When an O atom (neighbours Ga at 1.79 Å (which has 3 O), Zn at 1.97 Å (5 O), Zn at 2.00 Å (5 O); 2.6 Å from the defect) at an O vacancy (charge +1; the missing O was bonded to 1 In, 1 Ga and 2 Zn; nearest metals Ga at 1.9 Å, Zn at 2.0 Å, In at 2.5 Å, Zn at 2.6 Å and Zn at 3.3 Å) in glassy InGaZnO₄ is calculated with HSE06 on r2SCAN geometries (remark: a learned potential made the glass; it may ionize in a larger cell; this form is never the stable one in HSE06), the s-channel spin population in the atom's projector augmented-wave sphere is 0.007 electrons and the np↑ − np↓ within the atomic PAW sphere is 0.055 electrons.

We ran DFT-r2SCAN on a Zn atom (neighbours O at 1.91, 1.94 and 2.08 Å; nearest metal Zn at 3.00 Å; 1.86 Å from the defect) at an O vacancy (charge +1; the missing O was bonded to 1 In, 1 Ga and 2 Zn; nearest metals Zn at 1.8 Å, Zn at 1.9 Å, Ga at 2.3 Å, In at 2.5 Å and Zn at 2.8 Å) in non-crystalline In–Ga–Zn oxide with [In]:[Ga]:[Zn] = 1:3:6 (remark: a learned potential made the glass; this form is never the stable one in HSE06) and found that its s-channel spin population in the atom's projector augmented-wave sphere is 0.054 electrons, its np↑ − np↓ within the atomic PAW sphere is 0.049 electrons and its local d spin magnetization in the PAW sphere is 0.004 electrons.

We ran LAK on r2SCAN geometries on an H atom (neighbours Ga at 1.61 Å (which has 3 O), Ga at 1.79 Å (4 O); nearest O at 2.48 and 2.49 Å) at an O vacancy holding one H (charge 0; as H on metal; the missing O was bonded to 2 Ga and 1 Zn; nearest metals In at 1.9 Å, Zn at 2.2 Å, Ga at 2.7 Å, In at 3.0 Å and Ga at 3.1 Å) in non-crystalline In–Ga–Zn oxide with [In]:[Ga]:[Zn] = 1:1:2 (remark: a learned potential made the glass; it may ionize in a larger cell; this form is never the stable one in HSE06) and found that its s-channel spin population in the atom's projector augmented-wave sphere is 0.001 electrons.

When an O atom (neighbours Ga at 1.84 Å (which has 4 O), Ga at 1.87 Å (4 O), Ga at 2.22 Å (5 O); 2.76 Å from the defect) at an O vacancy holding one H (charge 0; as H on metal; the missing O was bonded to 3 Ga; nearest metals Ga at 1.8 Å, Ga at 2.0 Å, Ga at 2.1 Å, Ga at 3.2 Å and Ga at 3.4 Å) in glassy Ga₂O₃ is calculated with DFT-r2SCAN (remark: a learned potential made the glass; this form is never the stable one in HSE06), the s-channel spin population in the atom's projector augmented-wave sphere is 0.004 electrons and the np↑ − np↓ within the atomic PAW sphere is 0.028 electrons.

We ran DFT-r2SCAN on a Ga atom (neighbours O at 1.84, 1.85 and 1.89 Å; nearest metal Zn at 2.61 Å; 1.78 Å from the defect) with the most spin in its sphere at an O vacancy (charge +1; the missing O was bonded to 1 Ga and 2 Zn; nearest metals Zn at 1.6 Å, Ga at 1.8 Å, Zn at 2.4 Å, Ga at 3.2 Å and Zn at 3.4 Å) in amorphous oxide of Ga and Zn in the atomic ratio 1:2 (remark: a learned potential made the glass; this form is never the stable one in HSE06) and found that its s-channel spin population in the atom's projector augmented-wave sphere is 0.069 electrons, its np↑ − np↓ within the atomic PAW sphere is 0.090 electrons and its local d spin magnetization in the PAW sphere is 0.011 electrons.

When an In atom (neighbours O at 2.10, 2.21, 2.28 and 2.46 Å; nearest metal Ga at 2.87 Å; 2.55 Å from the defect) with the most spin in its sphere at an O vacancy holding one H (charge 0; as H on metal; the missing O was bonded to 1 In and 2 Ga; nearest metals Ga at 1.9 Å, In at 2.6 Å, Ga at 2.7 Å, In at 3.0 Å and In at 3.6 Å) in non-crystalline In–Ga–Zn oxide with [In]:[Ga]:[Zn] = 1:2:1 is calculated with LAK on r2SCAN geometries (remark: a learned potential made the glass; this form is never the stable one in HSE06), the s-channel spin population in the atom's projector augmented-wave sphere is 0.244 electrons, the np↑ − np↓ within the atomic PAW sphere is 0.097 electrons and the local d spin magnetization in the PAW sphere is -0.009 electrons.

When an O atom (neighbours Ga at 1.83 Å (which has 4 O), Ga at 1.89 Å (3 O), Ga at 1.94 Å (5 O); 2.97 Å from the defect) at an O vacancy (charge +1; the missing O was bonded to 3 Ga; nearest metals Ga at 1.8 Å, Ga at 1.9 Å, Ga at 2.5 Å, Zn at 3.1 Å and Ga at 3.4 Å) in amorphous oxide of Ga and Zn in the atomic ratio 5:1 is calculated with LAK on r2SCAN geometries (remark: a learned potential made the glass; this form is never the stable one in HSE06), the s-channel spin population in the atom's projector augmented-wave sphere is 0.008 electrons and the np↑ − np↓ within the atomic PAW sphere is 0.052 electrons.

When an O atom (neighbours Ga at 1.83 Å (which has 4 O), Ga at 1.86 Å (3 O), In at 2.15 Å (6 O); 2.68 Å from the defect) at an O vacancy (charge +1; the missing O was bonded to 3 Ga; nearest metals Ga at 1.8 Å, Ga at 2.2 Å, Ga at 2.2 Å, Ga at 2.7 Å and Ga at 3.4 Å) in amorphous oxide of In and Ga in the atomic ratio 1:5 is calculated with LAK on r2SCAN geometries (remark: a learned potential made the glass; this form is never the stable one in HSE06), the s-channel spin population in the atom's projector augmented-wave sphere is 0.008 electrons and the np↑ − np↓ within the atomic PAW sphere is 0.056 electrons.

We ran HSE06 on r2SCAN geometries on a Ga atom (neighbours O at 1.87, 1.87, 1.92, 2.02 and 2.21 Å; nearest metal Zn at 2.91 Å; 2.2 Å from the defect) at interstitial H (charge 0; as H on metal; nearest metals Zn at 1.9 Å, In at 2.2 Å, Ga at 2.2 Å, Ga at 3.1 Å and Ga at 3.3 Å) in non-crystalline In–Ga–Zn oxide with [In]:[Ga]:[Zn] = 1:3:2 (remark: a learned potential made the glass; the structure isn't a minimum in HSE06; this form is never the stable one in HSE06) and found that its s-channel spin population in the atom's projector augmented-wave sphere is -0.007 electrons, its np↑ − np↓ within the atomic PAW sphere is -0.008 electrons and its local d spin magnetization in the PAW sphere is 0.002 electrons.

We ran HSE06 on r2SCAN geometries on an In atom (neighbours O at 2.03, 2.05, 2.10 and 2.12 Å; nearest metal In at 3.18 Å; 2.35 Å from the defect) at an O vacancy (charge +1; the missing O was bonded to 4 In; nearest metals In at 2.0 Å, In at 2.3 Å, In at 2.4 Å, In at 2.6 Å and In at 3.7 Å) in amorphous In-Ga-Zn oxide (In:Ga:Zn = 5:1:3) (remark: a learned potential made the glass; it may ionize in a larger cell; this form is never the stable one in HSE06) and found that its s-channel spin population in the atom's projector augmented-wave sphere is 0.006 electrons, its np↑ − np↓ within the atomic PAW sphere is 0.002 electrons and its local d spin magnetization in the PAW sphere is 0.002 electrons.

When an O atom (neighbours Ga at 1.78 Å (which has 3 O), Zn at 2.08 Å (4 O), In at 2.15 Å (5 O); 3.0 Å from the defect) at an O vacancy (charge +1; the missing O was bonded to 2 In, 1 Ga and 1 Zn; nearest metals In at 2.4 Å, In at 2.4 Å, Zn at 2.5 Å, Ga at 2.7 Å and Ga at 3.2 Å) in non-crystalline In–Ga–Zn oxide with [In]:[Ga]:[Zn] = 2:1:3 is calculated with LAK on r2SCAN geometries (remark: a learned potential made the glass; it may ionize in a larger cell; this form is never the stable one in HSE06), the s-channel spin population in the atom's projector augmented-wave sphere is 0.005 electrons and the np↑ − np↓ within the atomic PAW sphere is 0.069 electrons.

We ran HSE06 on r2SCAN geometries on an O atom (neighbours Zn at 1.95 Å (which has 4 O), Zn at 1.99 Å (4 O), Zn at 2.06 Å (4 O), In at 2.22 Å (4 O); 2.88 Å from the defect) at an O vacancy holding one H (charge 0; as H on metal; the missing O was bonded to 1 In and 3 Zn; nearest metals In at 1.9 Å, Zn at 1.9 Å, In at 2.4 Å, In at 2.6 Å and Zn at 3.2 Å) in amorphous In-Zn oxide (In:Zn = 1:2) (remark: a learned potential made the glass; it may ionize in a larger cell; this form is never the stable one in HSE06) and found that its s-channel spin population in the atom's projector augmented-wave sphere is 0.006 electrons and its np↑ − np↓ within the atomic PAW sphere is 0.047 electrons.

We ran HSE06 on r2SCAN geometries on an In atom (neighbours O at 2.06, 2.08, 2.11 and 2.22 Å; H at 2.09 Å; nearest metal Zn at 3.06 Å; 2.09 Å from the defect) at interstitial H (charge 0; as H on metal; nearest metals Zn at 1.8 Å, Zn at 1.8 Å, In at 2.1 Å, Zn at 2.9 Å and In at 3.5 Å) in non-crystalline In–Ga–Zn oxide with [In]:[Ga]:[Zn] = 5:1:6 (remark: a learned potential made the glass; the structure isn't a minimum in HSE06; this form is never the stable one in HSE06) and found that its s-channel spin population in the atom's projector augmented-wave sphere is -0.007 electrons, its np↑ − np↓ within the atomic PAW sphere is -0.003 electrons and its local d spin magnetization in the PAW sphere is 0.012 electrons.

We ran LAK on r2SCAN geometries on an O atom (neighbours In at 2.07 Å (which has 6 O), In at 2.16 Å (4 O), In at 2.28 Å (6 O), In at 2.51 Å (6 O); 3.25 Å from the defect) at an O vacancy (charge +1; the missing O was bonded to 2 In and 1 Ga; nearest metals In at 1.9 Å, In at 2.0 Å, Ga at 2.8 Å, In at 3.2 Å and In at 4.0 Å) in non-crystalline In–Ga–Zn oxide with [In]:[Ga]:[Zn] = 4:1:1 (remark: a learned potential made the glass; it may ionize in a larger cell; this form is never the stable one in HSE06) and found that its s-channel spin population in the atom's projector augmented-wave sphere is 0.004 electrons and its np↑ − np↓ within the atomic PAW sphere is 0.042 electrons.

When a Zn atom (neighbours O at 1.93, 1.99 and 2.01 Å; nearest metal Zn at 2.81 Å; 2.44 Å from the defect) at an O vacancy holding one H (charge 0; as H on metal; the missing O was bonded to 5 Zn; nearest metals Zn at 2.0 Å, Zn at 2.2 Å, Zn at 2.2 Å, Zn at 2.4 Å and Zn at 2.4 Å) in amorphous oxide of Ga and Zn in the atomic ratio 1:5 is calculated with LAK on r2SCAN geometries (remark: a learned potential made the glass; it may ionize in a larger cell; this form is never the stable one in HSE06), the s-channel spin population in the atom's projector augmented-wave sphere is 0.049 electrons, the np↑ − np↓ within the atomic PAW sphere is 0.043 electrons and the local d spin magnetization in the PAW sphere is 0.013 electrons.

When a Zn atom (neighbours O at 2.02, 2.02, 2.08, 2.10 and 2.12 Å; nearest metal Ga at 2.90 Å; 4.94 Å from the defect) at an O vacancy (charge +1; the missing O was bonded to 2 Ga and 1 Zn; nearest metals Ga at 1.6 Å, Ga at 1.8 Å, Zn at 2.5 Å, Ga at 3.0 Å and Zn at 3.3 Å) in amorphous oxide of Ga and Zn in the atomic ratio 1:1 is calculated with DFT-r2SCAN (remark: a learned potential made the glass; this form is never the stable one in HSE06), the s-channel spin population in the atom's projector augmented-wave sphere is 0.002 electrons, the np↑ − np↓ within the atomic PAW sphere is 0.002 electrons and the local d spin magnetization in the PAW sphere is 0.004 electrons.